1. willemite-II Si3N4, uniaxially strained by +2.4% along [111]: GFN1-xTB (tight binding) mean electron mass 0.78 m_e; vs measured: Si3N4 (amorphous): electron mass 0.5 m_e (film, approximate value)
2. ZrSiO4 in P2_1/c: DFT-PBE mean electron mass 0.97 m_e
3. CdSc2O4 in Fd-3m: DFT-PBEsol mean electron mass 0.35 m_e
4. HfWO5 in I4mm: DFT-PBEsol mean electron mass 0.44 m_e
5. Ca2TiSnO6 in P4/mmm: BLYP+U (remark: doubtful) mean electron mass 0.78 m_e
6. PbSb2O6-type CaSb2O6 in P-31m: DFT (LDA) mean electron mass 0.39 m_e
7. HgZn3Se2Te2 in Pmm2, +0.5% uniaxial strain along [100]: WC (remark: doubtful: the gap is so narrow that the bands may be inverted) mean electron mass 0.04 m_e
8. ScInN2 in Pmm2, -1.5% biaxial strain in the (001) plane: DFT-PBE mean electron mass 0.41 m_e
9. Pb2AlNbO6 in P4/mmm: DFT-PBE (remark: doubtful) mean electron mass 0.42 m_e
10. WMoSTe3 in P3m1, ε = +2% along [11-20], all other strain components zero: rev-vdW-DF2 mean electron mass 0.57 m_e
11. W2S3Se in Cm, 2 GPa: GFN1-xTB (tight binding) (remark: doubtful) mean electron mass 0.63 m_e
12. MgCl2 in P4_2/mnm: DFT-PBEsol mean electron mass 0.36 m_e
13. InGaZnO4 in R3m, +1.6% (0001) biaxial strain, out-of-plane dimension fixed: RPBE mean electron mass 0.18 m_e; vs measured: unstrained InGaZnO4 (amorphous): electron mass 0.34 m_e
14. 6H-SiC, (0001) biaxial strain, ε = +0.5%: DFT-PBE mean electron mass 0.48 m_e; vs measured: unstrained SiC (6H, P63mc): electron mass 0.69 m_e
15. hexagonal WSi2 in P6_222, (0001) biaxial strain, ε = -3%: DFT-PBE (remark: doubtful: the gap is so narrow that the bands may be inverted) mean electron mass 0.35 m_e
16. Ga3AlAs4 in P3m1, 1 GPa: DFT (LDA) mean electron mass 0.07 m_e
17. SnSiO4 in P2, ε = +3% along [100], all other strain components zero: DFT-PBEsol mean electron mass 0.47 m_e
18. HfSiC2 in P3m1: rSCAN mean electron mass 0.71 m_e
19. MgZn5O6 in R3: BLYP mean electron mass 0.20 m_e
20. ScVAs2Br2 in Pm, +1.5% uniaxial strain along [010]: DFT (LDA) (remark: doubtful) mean electron mass 1.54 m_e
21. Zn4SnSiO8 in I-4: DFT-r2SCAN mean electron mass 0.29 m_e
22. ScGaN2 in P-4m2, uniaxially strained by +3% along [100]: DFT-PBEsol mean electron mass 0.29 m_e
23. AlF3 in R-3c, at the lattice parameters of CrF3: DFT-PBE mean electron mass 0.54 m_e
24. W2MoO9 in P-3m1: DFT-PBEsol (remark: doubtful: the gap is so narrow that the bands may be inverted) mean electron mass 0.21 m_e